Calculated properties

With r²SCAN on r²SCAN+rVV10 geometries, we obtain for a freestanding (100) film of cubic-phase CeO$_2$ (fluorite, space group Fm-3m) with a thickness of 6 cation layers (after adsorption of 4 H$_2$O per 29 Å² on each of the two surfaces) (remark: not checked against measurements; some molecules are loosely bound and turn easily; sensitive to the arrangement of H) an absolute difference in E$_{vac}$ between the top and bottom surfaces of 0.00 eV. Calculations on the gas-phase reaction Ir(acac)3 → Ir(acac)2 + acac (acac: acetylacetonate) with a collision-limit estimate on ωB97M(2)//PBE0-D3(BJ) with Lindemann falloff (remark: not checked against measurements) yield a log k upper limit (base 10, k in s⁻¹) at 300 °C and 100 Pa N$_2$ of -7.9.